Calculated properties

Calculations on the Mn_Ni substitutional defect at the (111) twin boundary of MnP-type NiSi (2.63 solutes per nm² of boundary) with r2SCAN yield a shortest Mn-Si distance of 2.40 Å, a shortest Mn-Ni distance of 2.66 Å, a Bader charge of the Mn solute of 0.43 e, an expansion normal to the boundary, relative to the clean one of 0.03 Å and a magnetic moment of the Mn solute of 2.74 μB.